First-principles data

HSE06 run on LuTaO4 [I41/a], Cl on O's site (remark: further charges may be stable) finished: (1+/1-) charge transition level above the VBM = 4.65 eV, (1+/1-) charge transition level below the CBM = 1.36 eV
r2SCAN run on lanthanum aluminum oxide [Imma], (110)-oriented surface, top layer half a plane of LaO3, then Al finished: offset of occupied surface levels above the VB edge = 0.31 eV, mean tensile surface stress (τ_11 + τ_22)/2 = 0.7 N/m
r2SCAN with HSE06 band edges run on Lu2 O6 W1 [P2/c], hydrogen interstitial defect (H_i) finished: (1+/0) charge transition level above the VBM = 3.65 eV, donor ionization energy (1+/0) = 1.07 eV
r2SCAN run on HfO2, O migration by the vacancy mechanism, polar orthorhombic, charge +2 (remark: not checked against measurements) finished: migration energy for a nearest-neighbour jump of 2.52 Å = 0.55 eV
r2SCAN run on 2H Cu3Al martensite, Sc as a dilute alloying solute (remark: it replaces Al; with a chemical potential of -0.69 eV for the replaced atom) finished: solution energy relative to the elemental solute = -0.28 eV
HSE06 run on scandium sesquiselenide [Fddd], (001)-oriented surface, top layer ScSe2, then Sc2Se2, from the bulk band edges finished: conduction band minimum below the vacuum level = 4.1 eV
DD-RSH-CAM run on Be2 Mg1 Te3 [Cc], tellurium vacancy (V_Te), position 4a, x/a = 0.36, y/b = 0.23, z/c = 0.63 (remark: further charges may be stable) finished: (2+/0) charge transition level above the VBM = 1.61 eV, (2+/0) charge transition level below the CBM = 1.49 eV, acceptor ionization energy (0/1-) = 2.64 eV, (0/1-) charge transition level below the CBM = 0.45 eV, (1-/2-) charge transition level above the VBM = 2.65 eV, (1-/2-) charge transition level below the CBM = 0.44 eV
r2SCAN+rVV10 run on Ag1 Te3 [Im-3m], (211)-oriented surface, top layer AgTe, then 2 Te and, on the other side, top layer 2 Te, then AgTe finished: average surface energy of the two slab faces = 0.41 J/m², mean tensile surface stress τ (in-plane average) = 0.3 N/m
r2SCAN+U run on Ni0.25Mn0.75WO4 [P2/c], randomly substituted solid solution finished: mixing enthalpy ΔH_mix = 3.5 meV atom⁻¹, regular-solution coefficient of the mixing energy = 0.111 eV per shared site, total spin moment per atom = 0.00 μ_B/atom, crystal density = 7.40 g cm⁻³, volume expansion relative to Vegard's rule = -0.2 %
r2SCAN with HSE06 band edges run on Cu1 In1 S5 Zn3 [P1], tin at the indium position (Sn_In), 1a position (1.0, 0.6, 0.2), optimal growth conditions for forming this defect finished: ΔE_f(q = +1) with the Fermi energy at the VBM = -0.53 eV, ΔE_f(q = 0) with the Fermi energy at the VBM = 0.91 eV, ΔE_f(q = -1) with the Fermi energy at the VBM = 2.43 eV
r2SCAN+rVV10 run on F9 Mo1 O1 Sb1 [P2_1/c], (001)-oriented surface, top layer half a plane of F, then half a plane of F and O finished: surface energy γ = 0.1 J/m²
HSE06 run on Pt2 Se3 Tl1 [P-3m1], thallium vacancy (V_Tl) finished: acceptor ionization energy (0/1-) = 0.01 eV, (0/1-) charge transition level below the CBM = 0.98 eV
RPA+ on r2SCAN's orbitals run on ZrSiO4, Ti migration by the interstitial mechanism, zircon-type, charge +4 (remark: In r2SCAN a form with the displaced host atom further from the guest, or the host further rearranged, lies up to 0.6 eV below the lowest compact form; this method missed its lab check) finished: [0 0 1] migration barrier = 0.65 eV
r2SCAN with HSE06 band edges run on pucherite (bismuth orthovanadate), vanadium vacancy (Vac_V) (remark: further charges may be stable) finished: (1-/5-) charge transition level above the VBM = 1.78 eV, (1-/5-) charge transition level below the CBM = 1.96 eV
HSE06 run on CaMgGe [Pnma], (100) surface, ending in Ca over Mg, from the bulk band edges finished: IP = 2.1 eV
HSE06 run on beta-zinc(II) oxalate, (001)-oriented surface, top layer O, then O and C, from the bulk band edges finished: IP = 8.8 eV
r2SCAN run on Cu0.254Pt0.746 [Fm-3m], random alloy finished: average first-neighbour Cu–Cu interatomic distance = 2.70 Å, average nearest-neighbor distance d(Cu–Pt) = 2.71 Å, average first-neighbour Pt–Pt interatomic distance = 2.75 Å
r2SCAN+rVV10 with HSE06 band edges run on Ga2 S2 Te1 [I4_1md] finished: Fermi-level limit for hole doping measured upward from the top of the valence band = 0.10 eV, n-type Fermi-level limit below the conduction band edge = 0.40 eV
r2SCAN+rVV10 with HSE06 band edges run on Ca2BiF [P21/c], Ca vacancy, site 4e at 0.04 0.24 0.38 (remark: further charges may be stable) finished: (1-/2-) charge transition level above the VBM = 0.33 eV, (1-/2-) charge transition level below the CBM = 1.23 eV
r2SCAN run on Ni1 Pt3 Si4 [P2_1/m], (10-1)-oriented surface, top layer PtSi, then Pt finished: electron work function = 5.1 eV
PBE0 run on α-Al2O3 [R-3c], Hf on Al's site next to La on Al's site (remark: some electrons of Hf_Al–La_Al(-2) may be the host's own; the host may rearrange around Hf_Al–La_Al(-2); some electrons of Hf_Al(-2) may be the host's own) finished: association energy for Hf_Al^{2-} + La_Al^{0} -> (Hf_Al–La_Al)^{2-} (positive if bound) = 0.77 eV
r2SCAN run on Ba1 Cu1 F1 Te1 [P4/nmm], (100)-oriented surface, top layer Ba1 Cu1 F1 Te1, then Ba1 Cu1 F1 Te1 finished: surface energy γ = 0.4 J/m²
r2SCAN run on Ca0.5Y0.5Mn2Ge2 [I4/mmm], randomly substituted solid solution finished: ΔE_f = -0.5 eV/atom
HSE06 run on Ba1 O6 Ti1 U1 [P2_1/c], (001)-oriented surface, top layer O, then TiO, from the bulk band edges finished: IP = 7.1 eV
r2SCAN with HSE06 band edges run on Fr3 Lu1 O8 P2 [P-3m1], oxygen vacancy (V_O), Wyckoff position 2d (1/3, 2/3, 0.87) (remark: further charges may be stable) finished: (2+/1+) charge transition level above the VBM = 1.64 eV, (2+/1+) charge transition level below the CBM = 4.45 eV, (1+/0) charge transition level above the VBM = 2.87 eV, donor ionization energy (1+/0) = 3.22 eV
r2SCAN run on Ge1 Ni5 [C2/m], (100)-oriented surface, top layer half a plane of NiGe, then 2 Ni finished: electron work function = 4.8 eV
r2SCAN run on trigonal caesium nitrate, (11-20)-oriented surface, top layer O, then half a plane of O, Cs2N2O2 (out of Cs3N3O2), 2 O (out of 3 O) and O and, on the other side, top layer O (out of 3 O), then O, CsN (out of Cs3N3O2), half a plane of O and 2 O finished: average surface energy of the two slab faces = 0.17 J/m², offset of occupied surface levels above the VB edge = 0.36 eV, mean tensile surface stress τ (in-plane average) = 0.2 N/m
r2SCAN run on Al16 Ir7 Ti6 [Fm-3m], (110)-oriented surface, top layer TiAl2 (out of Ti2Al2), then 2 Al and, on the other side, top layer Ti (out of Ti2Al2), then Ti2Ir3Al8, Ti2Al2 and 2 Al finished: average surface energy of the two slab faces = 1.92 J/m², mean tensile surface stress τ (in-plane average) = 2.2 N/m
r2SCAN with HSE06 band edges run on BaCu2Se2 [Pnma], Gd on Cu's site, site 4c at 0.06 0.25 0.89, in the growth that favours it most (remark: further charges may be stable) finished: defect formation energy with E_F halfway between the VBM and CBM = 4.44 eV
r2SCAN run on Mg2Si [Fm-3m], (110) surface, ending in Mg2Si over Mg2Si finished: change in distance of the outermost Mg atoms from the slab midplane on relaxation = -0.10 Å, change in distance of the outermost Si atoms from the slab midplane on relaxation = 0.01 Å
HSE06 run on ordered Hf0.5Zr0.5O2 [Pc], silicon–tantalum complex (Si_Hf–Ta_Hf), ordered arrangement of the alloy atoms finished: μ_spin(q = +2) = 1 μ_B, μ_spin(q = +1) = 0 μ_B, μ_spin(q = -1) = 0 μ_B
r2SCAN run on BaTiO3 [P63/mmc], (10-10) surface, ending in half a plane of Ba2O2 over 2 O finished: computed electronic band gap of the surface = 2.25 eV